First-principles data

Cs3SbO4 (space group Pnma) by r²SCAN+rVV10 → net spin moment 0.00 μ_B/atom
BeCsGeLiP₄ (space group I4̄, no. 82) by r²SCAN+rVV10 → net spin moment 0.00 μ_B/atom
Al₃CsF₁₈Si₂ (space group P3̄m1, no. 164) by DFT (r2SCAN) → net spin moment 0.00 μ_B/atom
SrAgVO4 (space group P21/c) by DFT (r2SCAN) → net spin moment 0.00 μ_B/atom
K₁₆Mo₇O₂₉ (space group Pm, no. 6) by DFT (r2SCAN) → net spin moment 0.00 μ_B/atom
BiI₆Tl₃ (space group P2₁/c, no. 14) by r²SCAN+rVV10 → net spin moment 0.00 μ_B/atom
KNbTe₂ (space group P31m, no. 157) by r²SCAN+rVV10 → net spin moment 0.00 μ_B/atom
Bi₂F₄O (space group Cmcm, no. 63) by r²SCAN+rVV10 → net spin moment 0.00 μ_B/atom
CsN₁₂Sr₆ (space group I4/mmm, no. 139) by r²SCAN+rVV10 → net spin moment 0.00 μ_B/atom
FeO₇SbY₂ (space group Imma, no. 74) by r²SCAN+U → net spin moment 0.00 μ_B/atom
Mn3O2(TeO3)2 (space group C2) by r²SCAN+U+rVV10 (remark: the magnetic order is undecided) → net spin moment 0.23 μ_B/atom
Cu9Sn8Bi3 (space group R-3m) by r²SCAN+rVV10 → net spin moment 0.00 μ_B/atom